## wurtzite GaN (space group P63mc), interstitial Ti, charge +2, spin 1, about C3v symmetry, nucleus: Ga with 4 N at 1.94 to 1.97 Å, 4.08 Å from the atom with the most spin, mean of 3 alike
DD-PBE0 on HSE06 geometries results
⁶⁹Ga nuclear quadrupole coupling eQV_zz/h: 13.4 MHz
Voronoi spin population of the atom: 0.003 electrons

## a layer of atomic N on the Ni/Si-terminated NiSi(111) surface, axes b < a < c, 5.2 N atoms/nm²
RPBE on rescaled rev-vdW-DF2 geometries results
remark: the same calculation in rev-vdW-DF2 missed its lab check on pure metals; the layer reconstructs the surface, and other reconstructions may be lower
mean adsorption energy per N atom (N taken from gaseous NH3 minus 3/2 H2, negative if exothermic): 0.48 eV

## adsorption system of CH4 on hydroxylated Y2O3(111) (bixbyite), 3.1 bridging OH nm^-2, 0.52 intact molecules per nm²
r2SCAN+rVV10 results
min. nonbonded d(H···Y), H in adsorbate, Y in surface: 3.07 angstrom
largest adsorption-induced change in C-H bond length: 0.006 angstrom

## α-quartz SiO2 (space group P3221), F on O's site next to interstitial H, charge -1, spin 1/2, about C1 symmetry, nucleus: O with 2 Si at 1.61 to 1.65 Å, 1.65 Å from the atom with the most spin
HSE06 results
remark: this charge is never the stable one
p-orbital spin population in the atom's PAW sphere: 0.009 electrons